Calculated properties

crystal; space group; case; theory; remark; result
Mg2Ni3As; No. 194; -; r2SCAN; -; formation energy -0.39 eV/atom
(11-20) Sc6ReO12 surface; No. 148; film 9.2 angstroms in thickness; HSE06; -; ionization energy 3.71 eV
Ge3Si5; No. 121; neutral silicon vacancy defect (VSi) (next to 4 Si), supercell of 64 atoms; GFN1-xTB (tight binding); -; calculated gap between filled and empty levels 0.000 eV
HfTi3Mo4C8; No. 10; neutral carbon vacancy defect (VC) (site 3 of 3), supercell of 32 atoms; HSE12s; -; density of states within about 0.4 eV of the Fermi level 0.263 states/eV per atom
2H-WS2; No. 194; lead dopant on a tungsten site (PbW), site fraction 1/8; LDA; doubtful: it includes the strain energy of another functional's geometry; substitution energy 7.10 eV
(010) MgSiPAs surface; No. 9; film 4.1 angstroms in thickness; LDA; doubtful: it includes the strain energy of another functional's geometry; surface energy 0.75 J/m2
L12 PtNi3; -; sodium dopant on a nickel site (NaNi), site fraction 1/24; PBEsol; -; substitution energy 1.69 eV
(100) NbSn2 surface; No. 139; film 5.4 angstroms in thickness; r2SCAN+SOC; doubtful: it includes the strain energy of another functional's geometry; surface energy 1.28 J/m2